First-principles data

Task: estimate the DFT (r2SCAN) result for the bound N–vacancy pair, with the vacancy on the Si site, in CoSi (P2_13, No. 198) (nitrogen with 3 Co in its first coordination shell).
Answer: energy quantum of the softest of the three localised nitrogen vibrations with the host held fixed 53 meV, second-lowest of the three local vibrational mode energies of N (host atoms fixed) 53 meV and highest of the three localised-mode energies of nitrogen (frozen host) 65 meV